| Crystal | Space group | Method | Remark | min. optical phonon freq. at Γ (imag. as negative) [cm⁻¹] |
|---|---|---|---|---|
| indium fluoride (In<sub>2</sub>F<sub>3</sub>) | C2/m, no. 12 | AM05 | - | 55.35 |
| magnesium ruthenium arsenide (MgRuAs) | P-62m, no. 189 | DFT-PBEsol | - | 132.9 |
| HfZrN2 | P63/mmc | PET-OMat-S (machine-learned potential) | - | 80.72 |
| Cr-Rh compound CrRh<sub>2</sub> | Cmcm, no. 63 | MACE-MPA-0 (machine-learned potential) | - | 81.90 |
| In<sub>2</sub>Ga<sub>3</sub>P<sub>2</sub>Sb<sub>3</sub> | Cm, no. 8 | PET-OMat-S+D3(BJ) (machine-learned potential) | - | 37.56 |
| In<sub>2</sub>Ga<sub>3</sub>N<sub>3</sub>As<sub>2</sub> | Cm, no. 8 | PET-OMAD-S (machine-learned potential) | - | 61.36 |
| Ba<sub>2</sub>Cu<sub>3</sub>Se<sub>2</sub>O<sub>2</sub> | I4/mmm, no. 139 | DFT-PBEsol | - | 52.45 |
| Ba-Ca-Mg compound Ba<sub>6</sub>CaMg | I4/mmm, no. 139 | DFT-PBEsol | - | 41.68 |
| In<sub>5</sub>GaTeSe<sub>5</sub> | Cm, no. 8 | PET-MAD-S 1.6+D3(BJ) (machine-learned potential) | - | 37.34 |
| Pd-Sn compound Pd<sub>5</sub>Sn | Cmmm, no. 65 | SevenNet-0 (machine-learned potential) | - | 81.23 |
| Sc-Ag-Ga compound Sc<sub>2</sub>AgGa<sub>2</sub> | C2/m, no. 12 | DFT-PBEsol | - | 68.95 |
| Mg-Sc-Ir compound MgSc<sub>5</sub>Ir<sub>4</sub> | P4/mmm, no. 123 | PET-MAD-S 1.6 (machine-learned potential) | - | 43.48 |
| Mg-Ga compound MgGa<sub>5</sub> | C2/m, no. 12 | MACE-MPA-0 (machine-learned potential) | - | 52.82 |
| rubidium silver cobalt chloride (Rb<sub>2</sub>AgCoCl<sub>6</sub>) | P-3m1, no. 164 | PET-OMat-S (machine-learned potential) | - | 28.45 |
| Ta-Al compound Ta<sub>3</sub>Al<sub>2</sub> | P4/mbm, no. 127 | DFT-PBEsol | - | 81.04 |
| barium strontium copper germanide (BaSrCuGe) | R3m, no. 160 | PET-OMAD-S (machine-learned potential) | - | 64.58 |
| InGa<sub>4</sub>PSb<sub>4</sub> | R3m, no. 160 | DFT-PBEsol | - | 29.21 |
| Ba-Zn-Al compound BaZn<sub>2</sub>Al | R-3m, no. 166 | SevenNet-l3i5 (machine-learned potential) | - | 67.62 |
| magnesium cobalt arsenide (MgCoAs) | Pnma, no. 62 | PET-OMat-S (machine-learned potential) | - | 85.48 |
| potassium sodium iodide (KNa<sub>4</sub>I<sub>5</sub>) | Immm, no. 71 | PET-OMat-S (machine-learned potential) | - | 27.97 |
| strontium ruthenium nickel oxide (SrRuNiO<sub>6</sub>) | P312, no. 149 | SevenNet-l3i5 (machine-learned potential) | - | 106.5 |
| zirconium tantalum tungsten carbide (Zr<sub>2</sub>Ta<sub>2</sub>WC<sub>5</sub>) | C2/m, no. 12 | PET-MAD-S 1.6 (machine-learned potential) | - | 48.99 |
| Ti-Co-Ga compound Ti<sub>2</sub>CoGa<sub>3</sub> | P6<sub>3</sub>/mmc, no. 194 | PET-OMat-S (machine-learned potential) | - | 78.72 |
| La-Ru-Ni-Ga compound LaRuNiGa<sub>2</sub> | P4/nmm, no. 129 | DFT-PBEsol | - | 26.59 |
| tungsten ruthenium silicide (WRu<sub>2</sub>Si) | P4/mmm, no. 123 | DFT-PBEsol | - | 137.9 |
| potassium gold silver oxide (K<sub>2</sub>AuAgO<sub>4</sub>) | Amm2, no. 38 | MACE-MPA-0 (machine-learned potential) | - | 82.26 |
| ScInZnSe3 | Cmcm | PET-OMat-S (machine-learned potential) | - | 13.71 |
| scandium(III) telluride | R-3, no. 148 | MACE-MPA-0 (machine-learned potential) | - | 67.99 |
| Mg2LaSnGe | I4mm | PET-MAD-S 1.6 (machine-learned potential) | - | 83.17 |
| Cd<sub>3</sub>HgS<sub>3</sub>Se | Cm, no. 8 | Stillinger-Weber (force field) | - | 74.41 |
| Ti4NbGe3 | I4/mcm | PET-MAD-S 1.6 (machine-learned potential) | - | 100.8 |
| Mn-Fe-Ni compound MnFe<sub>2</sub>Ni<sub>2</sub> | P4/mmm, no. 123 | DFT-PBEsol | doubtful: it relaxed to a cell whose proportions differ from the given one's by over 8% | 74.62 |